CdHgSeTe in R3m, rhombohedral
functional: DFT-PBEsol
volume: 31.4 Å³ per atom

Pd$_{10}$Au$_{2}$InBi$_{3}$ in Pmmm, orthorhombic
functional: DFT-r2SCAN
volume: 17.5 Å³ per atom

SrPt$_{2}$In$_{2}$ in C2/m, monoclinic
functional: DFT-PBEsol
volume: 23.4 Å³ per atom

CuPt$_{2}$NiAl$_{4}$ in Pmmm, orthorhombic
functional: DFT-PBEsol
volume: 13.3 Å³ per atom